{"compound": "gaseous AlCl(OMe)", "system": "name: chloro(methoxo)aluminium", "method": "ωB97M-V//ωB97X-D3(BJ)", "Al 3s share of the orbital emptied by vertical ionization [%]": 49, "Al 3p share of the orbital emptied by vertical ionization [%]": 24, "Cl 3p share of the orbital emptied by vertical ionization [%]": 14, "share of the orbital emptied by vertical ionization that lies outside the free atoms' occupied shells [%]": 6, "root-mean-square radius of the orbital emptied by vertical ionization [Å]": 1.7}
{"compound": "gaseous AlMe(PH3)", "system": "name: methyl(phosphine)aluminium", "method": "ωB97M-V//ωB97X-D3(BJ)", "Al 3s share of the orbital emptied by vertical ionization [%]": 43, "Al 3p share of the orbital emptied by vertical ionization [%]": 25, "C 2p share of the orbital emptied by vertical ionization [%]": 20, "share of the orbital emptied by vertical ionization that lies outside the free atoms' occupied shells [%]": 4, "root-mean-square radius of the orbital emptied by vertical ionization [Å]": 1.9}
{"compound": "gaseous AlMe(OSiH3)", "system": "name: methyl(siloxo)aluminium", "method": "ωB97M-V//ωB97X-D3(BJ)", "Al 3s share of the orbital emptied by vertical ionization [%]": 37, "Al 3p share of the orbital emptied by vertical ionization [%]": 30, "C 2p share of the orbital emptied by vertical ionization [%]": 13, "O 2p share of the orbital emptied by vertical ionization [%]": 6, "share of the orbital emptied by vertical ionization that lies outside the free atoms' occupied shells [%]": 6, "root-mean-square radius of the orbital emptied by vertical ionization [Å]": 1.8}
{"compound": "gaseous AlCl(SMe)", "system": "name: chloro(methanethiolato)aluminium", "method": "ωB97M-V//ωB97X-D3(BJ)", "Al 3s share of the orbital emptied by vertical ionization [%]": 38, "Al 3p share of the orbital emptied by vertical ionization [%]": 28, "S 3p share of the orbital emptied by vertical ionization [%]": 14, "Cl 3p share of the orbital emptied by vertical ionization [%]": 10, "share of the orbital emptied by vertical ionization that lies outside the free atoms' occupied shells [%]": 6, "root-mean-square radius of the orbital emptied by vertical ionization [Å]": 1.9}
{"compound": "gaseous Al(hfac)", "system": "name: (hexafluoroacetylacetonato)aluminium", "method": "ωB97M-V//ωB97X-D3(BJ)", "Al 3s share of the orbital emptied by vertical ionization [%]": 70, "Al 3p share of the orbital emptied by vertical ionization [%]": 16, "O 2p share of the orbital emptied by vertical ionization [%]": 6, "root-mean-square radius of the orbital emptied by vertical ionization [Å]": 1.6}
{"compound": "gaseous Al(Me-amd)", "system": "name: (N,N'-dimethylacetamidinato)aluminium", "method": "ωB97M-V//ωB97X-D3(BJ)", "Al 3s share of the orbital emptied by vertical ionization [%]": 51, "Al 3p share of the orbital emptied by vertical ionization [%]": 24, "N 2p share of the orbital emptied by vertical ionization [%]": 14, "root-mean-square radius of the orbital emptied by vertical ionization [Å]": 1.9}
{"compound": "gaseous Al(OEt)", "system": "name: ethoxoaluminium", "method": "ωB97M-V//ωB97X-D3(BJ)", "Al 3s share of the orbital emptied by vertical ionization [%]": 75, "Al 3p share of the orbital emptied by vertical ionization [%]": 13, "root-mean-square radius of the orbital emptied by vertical ionization [Å]": 1.6}
{"compound": "gaseous Al(NH2)", "system": "name: amidoaluminium", "method": "ωB97M-V//ωB97X-D3(BJ)", "Al 3s share of the orbital emptied by vertical ionization [%]": 65, "Al 3p share of the orbital emptied by vertical ionization [%]": 15, "N 2p share of the orbital emptied by vertical ionization [%]": 9, "N 2s share of the orbital emptied by vertical ionization [%]": 4, "root-mean-square radius of the orbital emptied by vertical ionization [Å]": 1.6}
{"compound": "gaseous AlBr", "system": "name: aluminium monobromide", "method": "ωB97M-V//ωB97X-D3(BJ)", "Al 3s share of the orbital emptied by vertical ionization [%]": 54, "Br 4p share of the orbital emptied by vertical ionization [%]": 30, "Al 3p share of the orbital emptied by vertical ionization [%]": 13, "root-mean-square radius of the orbital emptied by vertical ionization [Å]": 1.9}